Computed values

PBE+D3(BJ) predicts that an atomically thin sheet of PtSSe (P-3m1) (layer count 4) (remark: doubtful: the gap is so narrow that the bands may be crossed or inverted) has a computed minimum vertical band gap of 0.716 eV.
GGA-PBE gives a (110) slab of AlCoCuTi (P4mm) (5.9 Å thick film) a work function φ of 4.2 eV.